First-principles data

Compound; System; Theory; Remark; Electric quadrupole coupling constant C_Q of the O-17 nucleus [MHz]
low-density a-InGaZnO4 (ρ = 5.53 g/cm³); O atom (bonded to 1 Ga and 2 Zn at 1.84 to 1.96 Å), pristine, quenched model 7; r²SCAN with semicore states; "such values missed their lab check; a learned potential made the glass"; 4.63